With WC, we obtain for AlAg2Y (P6_3/mmc) (with the lattice vectors of YPd2Al) a density of states within about 0.2 eV of the Fermi energy of 0.595 states/eV per atom.
Calculations on AlNb2C2 (Immm) with PBEsol yield a density of states within about 0.2 eV of the Fermi energy of 0.428 states/eV per atom.
Calculations on TaW3Mo4 (Pmmm) with SCAN+rVV10 yield a density of states within about 0.2 eV of the Fermi energy of 0.492 states/eV per atom.
Calculations on MoPt2-type Pt2V (Immm) (under biaxial strain of -0.75% in the (010) plane) with SG4 yield a density of states within about 0.2 eV of the Fermi energy of 0.662 states/eV per atom, a mean magnitude of the group velocity on the Fermi surface of 4.834 10⁵ m/s, an E_strain of 1.956 meV per atom and an average in-plane stress (tensile positive) of -2.797 GPa.
With LAK, we obtain for SnPdTi (P6_3/mmc) a density of states within about 0.2 eV of the Fermi energy of 0.873 states/eV per atom.
With r²SCAN+SOC, we obtain for In2AuCu (P4/mmm) (10 GPa) a density of states within about 0.2 eV of the Fermi energy of 0.265 states/eV per atom.
With r²SCAN+SOC, we obtain for Si (Cmcm) a density of states within about 0.2 eV of the Fermi energy of 0.360 states/eV per atom and a mean magnitude of the group velocity on the Fermi surface of 15.34 10⁵ m/s.
With r2SCAN, we obtain for VGe (P213) (on the lattice of RuGe) a density of states within about 0.2 eV of the Fermi energy of 0.487 states/eV per atom.
Calculations on ZrSc2Mg (P4mm) with sX-LDA yield a density of states within about 0.2 eV of the Fermi energy of 0.904 states/eV per atom and a mean magnitude of the group velocity on the Fermi surface of 2.781 10⁵ m/s.
With rVV10, we obtain for LiSe8 (C2/m) a density of states within about 0.2 eV of the Fermi energy of 0.292 states/eV per atom.
With r2SCAN, we obtain for Sn6SiC (P3m1) (under biaxial strain of +0.75% in the (0001) plane) a density of states within about 0.2 eV of the Fermi energy of 0.230 states/eV per atom, an E_strain of 0.973 meV per atom and an average in-plane stress (tensile positive) of 0.771 GPa.
Calculations on InCu2Ti (Fm-3m) (with the lattice vectors of ScCu2In) with LDA yield a density of states within about 0.2 eV of the Fermi energy of 0.500 states/eV per atom and a mean magnitude of the group velocity on the Fermi surface of 4.303 10⁵ m/s.
With r2SCAN, we obtain for V2CGe (C2/m) a density of states within about 0.2 eV of the Fermi energy of 0.838 states/eV per atom, a mean magnitude of the group velocity on the Fermi surface of 3.283 10⁵ m/s, a ħω_p (directional average) of 5.176 eV, a ⟨ρλ⟩ (orientational average) of 7.787 10⁻¹⁶ Ω m² and a ΔE (vs. P63/mmc phase) of 94.01 meV per atom.
With PBEsol, we obtain for PdNb5 (Cmmm) (under biaxial strain of +1% in the (010) plane) a density of states within about 0.2 eV of the Fermi energy of 0.849 states/eV per atom, an E_strain of 2.734 meV per atom and an average in-plane stress (tensile positive) of 2.656 GPa.
Calculations on TaTi3C2N2 (P4/mmm) with rev-vdW-DF2 yield a density of states within about 0.2 eV of the Fermi energy of 0.360 states/eV per atom.
With HSE06, we obtain for Cu3Nb4 (P6/mmm) a density of states within about 0.2 eV of the Fermi energy of 0.682 states/eV per atom.